Crystal  Case  Functional  Mean Bader charge before the modification (surface In bonded to 1 Cl of the added atoms) [e]  Mean Bader charge after the modification (surface In bonded to 1 Cl of the added atoms) [e]  Mean length of the intact back bonds to O before the modification (surface In bonded to 1 Cl of the added atoms) [Å]  Mean length of the intact back bonds to O after the modification (surface In bonded to 1 Cl of the added atoms) [Å]
HCl/In2O3(111) (bixbyite phase, coverage 0.6 nm⁻², clean starting surface)  in-plane supercell area: 1.78 nm2  r2SCAN+rVV10  1.90  1.93  2.152  2.185